Q: What does GGA-PBE give for HfTiSi2O8 (space group Imm2)?
A: The electron effective mass m* is 2.02 m_e.

Task: estimate the DFT-LDA result for InGaS2 (space group P6_3mc).
Answer: electron effective mass m* 0.15 m_e

Q: What does rev-vdW-DF2 give for a free-standing 2D crystal of orthorhombic diantimony triselenide (2-layer-thick film)?
A: The electron effective mass m* is 0.19 m_e.

Q: What does revPBE+D3(BJ) give for In2AlP2As (space group Cm)?
A: The electron effective mass m* is 0.09 m_e.

Q: What does r²SCAN give for Si6SnGe5 (space group P31m)?
A: The electron effective mass m* is 0.35 m_e.

Q: What does SCAN give for Ge3Si5 (space group Cm)?
A: The electron effective mass m* is 0.26 m_e.

Task: estimate the PBE+D3(BJ) result for Mg3Zn2O5 (space group C2/m).
Answer: electron effective mass m* 0.27 m_e

Q: What does PBE+D3(BJ) give for BiSbSe2Te (space group R3m)?
A: The electron effective mass m* is 0.12 m_e.

Task: estimate the r²SCAN result for Fe2TeSe3 (space group Pm).
Answer: electron effective mass m* 1.88 m_e

Task: estimate the GGA-PBE result for In3Al2BP3Sb3 (space group P31m).
Answer: electron effective mass m* 0.11 m_e

Task: estimate the r2SCAN+D3(BJ) result for monoclinic disodium carbonate.
Answer: electron effective mass m* 0.61 m_e

Q: What does GLLB-SC give for berndtite (stannic sulfide) (space group P-3m1)?
A: The electron effective mass m* is 0.42 m_e.

Q: What does r²SCAN give for SrCaZn4P4 (space group C2/m) (remark: doubtful)?
A: The electron effective mass m* is 0.33 m_e.

Q: What does r²SCAN give for Li2AlGaO4 (space group Pc)?
A: The electron effective mass m* is 0.46 m_e.

Task: estimate the GGA-PBE result for MgZnGe2O6 (space group C2/c).
Answer: electron effective mass m* 0.31 m_e

Q: What does vdW-DF give for Na2LiAg2F5 (space group Imm2)?
A: The electron effective mass m* is 0.54 m_e.

Task: estimate the r2SCAN+D3(BJ) result for a free-standing 2D crystal of GaS (gallium monosulfide) (space group P-6m2) (4-layer-thick film).
Answer: electron effective mass m* 0.48 m_e

Task: estimate the PBE+D3(BJ) result for a free-standing 2D crystal of MoSeTe (space group P-3m1) (4-layer-thick film).
Answer: electron effective mass m* 0.57 m_e

Q: What does PBE+D3 give for a free-standing 2D crystal of BiSbSeTe2 (space group C2/m) (3-layer-thick film)?
A: The electron effective mass m* is 0.08 m_e.

Task: estimate the GGA-PBE result for BaCu2O2 (space group I41/amd).
Answer: electron effective mass m* 0.37 m_e

Q: What does LAK give for Al4As3P (space group P-43m)?
A: The electron effective mass m* is 0.33 m_e.

Task: estimate the GGA-PBE result for MgGeP2 (space group I-42d) (remark: doubtful).
Answer: electron effective mass m* 0.42 m_e

Q: What does DFT-LDA give for a free-standing 2D crystal of orthorhombic germanium(II) selenide (layer number N = 1) (remark: doubtful)?
A: The electron effective mass m* is 0.20 m_e.

Task: estimate the vdW-DF-cx result for Sr2ZrPbO6 (space group P4/mbm).
Answer: electron effective mass m* 0.32 m_e

Task: estimate the AM05 result for Pb5S4Se (space group Immm) (remark: doubtful).
Answer: electron effective mass m* 0.15 m_e

Q: What does GLLB-SC give for Be4TeSe3 (space group P-43m)?
A: The electron effective mass m* is 0.33 m_e.

Task: estimate the optB86b-vdW result for 3R-MoSSe.
Answer: electron effective mass m* 0.59 m_e

Task: estimate the PBE+D3(BJ) result for Bi2InSbS2Te4 (space group Pm) (remark: doubtful).
Answer: electron effective mass m* 0.13 m_e

Q: What does PBE+D3(BJ) give for SeS2 (selenium disulphide) (space group C2)?
A: The electron effective mass m* is 0.32 m_e.

Task: estimate the PBE+D3(BJ) result for In3Se2S (space group Cm).
Answer: electron effective mass m* 0.10 m_e

Task: estimate the PBE+D3(BJ) result for MgSn2O3 (space group C2/m).
Answer: electron effective mass m* 0.50 m_e

Task: estimate the RPBE+D3 result for a free-standing 2D crystal of SiS2 (silicon(IV) sulfide) (space group P4_2/nmc) (2-layer-thick film).
Answer: electron effective mass m* 0.28 m_e